DFT results

Q: What does transition-state theory on rev-vdW-DF2//r²SCAN+rVV10 give for the reaction [C5H9O2]* + Mo(CO)6 → [C5H9O2]Mo(CO)5* + CO at a full inhibitor layer of pivalic acid (bound by tBuCOOH + OH* → C5H9O2* + H2O; 3.6 per nm²), less one molecule per cell, on amorphous Al2O3 with 7.2 OH/nm² (supercell area 1.11 nm², p_gas = 10 Pa) (remark: not checked against measurements; one patch of a glass that a learned potential made; the slab has a lower form; with estimated vibrations)?
A: The log10 of the net rate per site in s⁻¹, ignoring competing reactions (150 °C) is -18.5, the log10 of the net rate per site in s⁻¹, ignoring competing reactions (250 °C) is -15.0 and the log10 of the net rate per site in s⁻¹, ignoring competing reactions (350 °C) is -12.6.

Q: What does LAK on r²SCAN geometries give for a Ga atom (neighbours O at 1.83, 1.84, 1.85 and 1.87 Å; nearest metal Ga at 3.06 Å; 4.98 Å from the defect) at an O vacancy holding one H (charge 0; as H on metal; the missing O was bonded to 2 Ga and 1 Zn; nearest metals Zn at 1.8 Å, Ga at 1.9 Å, Ga at 2.1 Å, Zn at 3.4 Å and Ga at 3.5 Å) in amorphous Ga-Zn oxide (Ga:Zn = 1:1) (remark: not checked against measurements; a learned potential made the glass; the isotropic part lacks core polarization; this form is never the stable one in HSE06)?
A: The isotropic ⁶⁹Ga hyperfine coupling is 61.6 MHz, the principal ⁶⁹Ga hyperfine value (smallest in size) is 58.9 MHz, the principal ⁶⁹Ga hyperfine value (middle in size) is 59.3 MHz and the principal ⁶⁹Ga hyperfine value (largest in size) is 66.5 MHz.